Computed values

## AgCu2TaTe2S2 (Cmm2)
r2SCAN results
K0: 33 GPa

## gold indium oxide (Au3InO6) (C2/m)
r2SCAN results
K0: 80 GPa

## lithium copper oxide (LiCuO) (I4/mmm)
PBEsol results
K0: 78 GPa

## Mn2As2O7 (C2/c)
r2SCAN+U results
K0: 110 GPa

## MgHfPtZn intermetallic (F-43m)
r2SCAN results
K0: 138 GPa

## magnesium molybdenum boride (MgMoB4) (Immm)
r2SCAN results
K0: 237 GPa

## nickel gold germanide (Ni6AuGe) (P4/mmm)
r2SCAN results
K0: 202 GPa

## Fe7Co11 (Cmmm)
r2SCAN results
K0: 201 GPa

## lanthanum tungsten oxide (La2WO6) (P2_12_12_1)
r2SCAN+U results
K0: 119 GPa

## LiMnPd14S16 (C2)
r2SCAN results
K0: 104 GPa

## thortveitite-type Mg2As2O7 (C2/m)
r2SCAN results
K0: 116 GPa

## Li4CuGa2SbS8 (Pmn21)
r2SCAN+rVV10 results
K0: 47 GPa